Compound	Space group	Case	Functional	Remark	Result
amorphous Al₂O₃/amorphous InGaZnO₄ heterostructure	-	Al atom (bonded to 4 O at 1.72 to 1.87 Å; bonded to the added O; 3.8 Å into the amorphous Al2O3 from the interface) at interstitial O (charge 0; 2.3 Å into the amorphous Al2O3 from the interface) in a stack	PBEsol ΔSCF on HSE06 geometries	atoms' shifts narrowly missed their lab check; one small model of the interface; includes a wider rearrangement of the stack; atoms move off their sites; the frozen core made Al's shifts 12% off in test molecules	Al 2p chemical shift relative to the same atom in the absence of the defect 0.73 eV; initial-state part of the defect-induced Al 2p BE shift (same atom, with vs. without the defect) 0.74 eV; core-hole screening contribution to the Al 2p shift with respect to the same atom in the absence of the defect -0.01 eV
Al2O3 on As-terminated GaAs(001)	-	Al atom (bonded to 4 O at 1.79 to 1.91 Å and 1 Cl at 2.32 Å; bonded to the added Cl; 2.1 Å into the amorphous Al2O3 from the interface) at an As dangling bond (backed by two Ga) with added Cl (charge 0; 0.5 Å into the GaAs from the interface) in a stack	r2SCAN ΔSCF on HSE06 geometries	atoms' shifts narrowly missed their lab check; one small model of the interface; the passivant doesn't stay bonded at the defect; the defect has rebonded away from its first site; the frozen core made Al's shifts 12% off in test molecules	Al 2p XPS peak shift toward higher binding energy from the average position inside the amorphous Al₂O₃ before the defect is introduced -0.14 eV
amorphous Al₂O₃/amorphous In₃GaZn₂O₈ heterostructure	-	Al atom (bonded to 4 O at 1.72 to 1.87 Å; 2.0 Å from the defect's centre; 0.8 Å into the amorphous Al2O3 from the interface) at an O vacancy (charge +2; 0.6 Å into the amorphous In3GaZn2O8 from the interface) in a stack	r2SCAN ΔSCF on HSE06 geometries	atoms' shifts narrowly missed their lab check; one small model of the interface; includes a wider rearrangement of the stack; atoms move off their sites; the frozen core made Al's shifts 12% off in test molecules	Al 2p chemical shift relative to the same atom in the absence of the defect 1.37 eV
rhombohedral lanthanum aluminate	R3̄c	Si_Al–Hᵢ center, charge 0, atom: Al with 1 H at 1.82 Å and 6 O at 1.86 to 2.34 Å, 1.8 Å from the defect	r2SCAN ΔSCF	such values missed their lab check, which had only other elements	binding-energy shift of the Al 2p photoemission peak from its position in the defect-free material 0.13 eV; initial-state contribution to the Al 2p core-level shift relative to the perfect crystal 0.25 eV; final-state relaxation contribution to the Al 2p BE shift from the perfect-lattice value -0.12 eV